Calculated properties

According to PET-MAD-S 1.6 (machine-learned potential), VTi3C3 (001) in Cmcm (8.6 Å thin film) has an E_surf of 1.9 J/m^2.
At the HSE06 level, Nb9NiPt17 in Imm2 shows a mean density of states in a window of roughly ±0.4 eV centred on EF of 0.447 states/eV per atom.
At the LDA level, the point defect P_C (site 2 of 8) in NbTa4Hf3C8 in Cm (1-in-24 replacement) (remark: doubtful: it includes the strain energy of another functional's geometry) shows an energy of substitution of 1.2 eV.
At the HISS level, PdTi (110) in P4/mmm (9.9 Å thin film) (remark: doubtful: it includes the strain energy of another functional's geometry) shows an E_surf of 1.9 J/m^2.
At the r2SCAN level, GaPdMg (100) in I4mm (8.1 Å thin film) shows a work function Φ of 3.8 eV.
At the BLYP level, Zn4O3S (100) in I-42m (9.6 Å thin film) (remark: doubtful: it includes the strain energy of another functional's geometry) shows an E_surf of 1.6 J/m^2.
According to PBEsol, RhMg2 in Cmcm has a formation enthalpy of -0.3 eV atom⁻¹.
At the PET-MAD-S 1.6 (machine-learned potential) level, the point defect In_Sr^0 in InSr2 in I4/mmm (27-atom cell, In-rich growth conditions) shows a formation energy E_f of -0.1 eV.
According to r2SCAN, Sc2N in I41/amd has a calculated E_gap of 0.0 eV.
At the PBEsol level, TlLiSe2 (110) in I-42d (4.2 Å thin film) shows an E_surf of 0.3 J/m^2.
According to r2SCAN, a neutral Ga-on-Pt antisite (next to 2 Ga, 8 Pt and 2 Ti) in TiPt6Ga in P4/mmm (32-atom cell) has a mean outward NN displacement Δr around the defect of -0.012 angstrom and a maximum host-atom displacement Δr_max of 0.185 angstrom.
According to HSE12s, a neutral Sc-on-Co antisite in Sc5Co2Ag in Fmmm (32-atom cell) has a mean density of states in a window of roughly ±0.4 eV centred on EF of 0.826 states/eV per atom.